Task: estimate the r2SCAN0 result for potassium niobate (Pm, no. 6).
Answer: calculated widest gap in the density of states around EF 4.340 eV and calculated energy gap between occupied and unoccupied states 4.340 eV

Task: estimate the TM result for RbNaTlBi (R3m, no. 160).
Answer: calculated bandgap energy 0.4 eV

Task: estimate the GGA-PBEsol result for antifluorite lithium sulfide(110) (Fm-3m, no. 225) (d_slab = 16.0 Å).
Answer: γ_surf 0.6 J/m^2

Task: estimate the r²SCAN result for neutral antisite copper on the zirconium sublattice (20-fold site) in ZrCu₃ (C2/m, no. 12) (36-atom supercell).
Answer: DOS near EF (about ±0.4 eV) 0.760 states/eV per atom

Q: What does r²SCAN give for silver-site magnesium in silver dicyanamide (Pnma, no. 62) (1-in-8 replacement)?
A: The lattice constant a is 15.77 angstrom, the b is 3.920 angstrom, the cell length c is 6.051 angstrom, the average distance from the dopant site to its 2 nearest neighbors is 2.003 angstrom and the atomic volume change ΔΩ/Ω0 is 6.080 %.

Q: What does HSE give for a (110)-oriented film of Rb₂MnCu₂Te₄ (approximately 8 Å thick, indexed in the ordered unit cell, with Se on the outermost Te sites)?
A: The net spin moment is 0.3 μ_B/atom.

Task: estimate the r²SCAN result for a neutral copper vacancy defect in AgCuAl₆ (Fm-3m, no. 225) (32-atom supercell, referenced to the pure elements).
Answer: formation energy E_f 0.7 eV

Task: estimate the vdW-DF3-opt2 result for molybdenum diphosphide (Cmc2₁, no. 36).
Answer: DOS near EF (about ±0.4 eV) 0.181 states/eV per atom

Task: estimate the DD-PBE0 result for oxygen-site hydrogen (5-fold site) in tristrontium silicate (P4/ncc, no. 130) (1-in-20 replacement).
Answer: calculated widest gap in the density of states around EF 4.488 eV, calculated energy gap between occupied and unoccupied states 1.681 eV, total magnetization of the cell 1 μB and largest on-site spin moment 0.072 μB

Task: estimate the PBEsol+DMFT result for a neutral cobalt vacancy defect (next to 3 Al and 9 Co) in Co₅Al (P-62m, no. 189) (36-atom supercell).
Answer: maximum dynamically screened moment of a d shell in the paramagnetic state 0.769 μB and largest instantaneous d-shell magnetic moment 1.593 μB

Q: What does MACE-MPA-0 (machine-learned potential) give for CaZnO₂ (P3₁21, no. 152)?
A: The K0 is 97 GPa.

Task: estimate the HSE result for silver-site indium in Ti₃AgCu₄ (Pmm2, no. 25) (1-in-4 replacement).
Answer: DOS near EF (about ±0.4 eV) 0.529 states/eV per atom